We ran PET-MAD-S 1.6 (machine-learned potential) on the (11-20) AlCu surface (space group P-6m2) (5.6 Å thick) and found that its surface energy σ is 1.3 J m⁻².
When the (001) surface of MoSi2-type AlAu2 (space group I4/mmm) (8.8 Å film) is calculated with r2SCAN, the workfunction is 4.7 eV.
When substitutional Re on the Ta site in TaMoS2Se2 (space group P-6m2) (on 1 of 4 sublattice sites) is calculated with PBE+D3(BJ), the average DOS within approximately ±0.4 eV of the Fermi level is 0.234 states/eV per atom.
When the (1 0 0) ordered Hg0.2Mg0.8Te surface (space group I-4) (10.2 Å thick) is calculated with PBEsol, the theoretical minimum vertical band gap is 1.698 eV.
When an atomically thin sheet of MnCrAl2O4Cl4 (space group Fmm2) (2-layer) is calculated with rVV10 (remark: doubtful), the IP is 6.2 eV.
We ran PBEsol on B3C6PN2 (space group P1) and found that its average electronic part of the relative permittivity is 6.709.
When a sheet of MoSeTe (space group P-3m1) (3 layers) is calculated with rev-vdW-DF2, the theoretical band gap is 0.5 eV.
We ran PET-OMat-S (machine-learned potential) on a neutral Te monovacancy (site 3 of 4) in ordered W0.5Mo0.5SeTe (space group P3m1) (relative to the pure elements, supercell of 36 atoms) (remark: doubtful: it includes the strain energy of another functional's geometry) and found that its energy of formation is 2.1 eV.
When Al6As4SbP (space group C222) is calculated with PBEsol, the cell volume per atom is 23 Å³/atom.
When the (0 1 0) wurtzite-derived magnesium germanium nitride surface (6.6 Å thick) is calculated with PBEsol, the surface energy σ is 1.8 J m⁻².
We ran PBEsol on ordered PdGe0.5Si0.5 (space group Pmn2_1) and found that its average DOS within approximately ±0.2 eV of the Fermi level is 0.245 states/eV per atom.
We ran PBE on a neutral O monovacancy (site 5 of 6) in Ba2SrTi3O9 (space group P4mm) (relative to the pure elements, supercell of 30 atoms) and found that its energy of formation is 5.5 eV.